PBEsol predicts that the (110) surface of Sr2P2O7 (C2/m) (11.4 Å film) has a surface energy γ of 0.47 J/m^2.